Simulation summary

Calculations on Nb at the Ta position in Ta₂Pt (I4/mcm) (1 in 16) with DFT-PBEsol yield a DOS within ~0.4 eV of EF of 0.759 states/eV per atom.
With r2SCAN+SOC, we obtain for the (110) face of Nb₅W₃ (P4/mmm) (4.5 Å film) a calculated band gap of 0.00 eV.
With DFT-r2SCAN, we obtain for O substituting for N in LaRh2B2N (I4/mmm) (1 in 5) a lattice parameter a of 3.901 angstrom, a unit-cell edge length c of 9.925 angstrom, an average distance from the dopant site to its 2 nearest neighbors of 1.540 angstrom and a relative change in volume per atom of 0.059 %.
Calculations on the (100) face of ordered In₀.₈Ga₀.₂P₀.₈As₀.₂ (Imm2) (4.1 Å film) with DFT-HSE06 yield a mean nearest-neighbor separation of 2.446 angstrom, a z_max − z_min of the slab's atomic positions of 4.172 angstrom and a shortest interatomic distance d_min of 2.288 angstrom.
With DFT (LDA), we obtain for a film, in (101) orientation, of BaCaAsF (about 8 Å thick (on the ordered crystal's own axes), with Pb for the outermost Ca) an electron affinity (EA) of 3.07 eV.
Calculations on the (110) face of Ca₂PdAu (Fm3̄m) (5.0 Å film) with HISS+SOC yield a WF of 2.63 eV.
Calculations on La₂Sc₄Ge₃O₂ (I4/mmm) with DFT-r2SCAN yield a volume of 20.2 Å³ per atom.
Calculations on a (111) film of Ti6In2N (about 10 Å thick (on the ordered crystal's own axes), with Al for the outermost In) with PBEsol+DMFT yield a largest screened d-shell local moment in the paramagnetic phase of 0.448 Bohr magnetons, a largest instantaneous d-shell magnetic moment of 1.668 Bohr magnetons and a quasiparticle mass enhancement factor m*/mb of 1.385.